HSE06 on r²SCAN geometries run on SiC (F-43m), O on C's site at the C core of the 90° Shockley partial, Burgers vector 1/6⟨112⟩, line along ⟨110⟩, glide plane (111), core structure: glide set, with the double-period reconstruction, one defect per 12.3 Å of line (remark: the same calculation in r2SCAN missed its lab check in Si) finished: binding energy to the dislocation (positive = attractive) for a mid-gap Fermi level, charge state 0 at the core and +2 in the bulk = 1.75 eV, defect–dislocation interaction energy at defect charge q = +2, with attraction counted as positive = 0.49 eV, defect–dislocation interaction energy at defect charge q = 0, with attraction counted as positive = 3.59 eV
ωB97M-V with measured sublimation enthalpies run on the reaction NiCp2(g) + 20 N2O(g) → Ni(s) + 10 CO2(g) + 5 H2(g) + 20 N2(g) (remark: this method missed its lab check) finished: ΔrH(298 K) = -61.79 eV
ωB97M-V//ωB97X-D3(BJ) run on gas-phase dissociative electron attachment e⁻ + Ti(CH2tBu)Cl3 → TiCl3 + CH2tBu⁻ (remark: not checked against measurements) finished: thermodynamic energy threshold E_thr at 0 K = 1.91 eV
r2SCAN run on β-Ga2O3 (C2/m), pair made of a missing oxygen atom and aluminum on the gallium site (v_O–Al_Ga), on the O site with 3 Ga neighbours at a mean 1.91 Å and the Ga site with 6 O neighbours at a mean 2.00 Å, net spin 0 μB at charge +2 and 1 μB at charge +1, in a metastable form at charge +2 (remark: one charge is never the lowest (negative U); the pair isn't bound at some charges; one vibration describes it poorly; from an extrapolated curve; such barriers missed their lab check, and real ones can be far lower) finished: classical e⁻ capture barrier (CCD curve crossing, q_initial = +2) = 0.29 eV, non-radiative electron-capture barrier by Marcus theory, starting from charge state +2 = 0.17 eV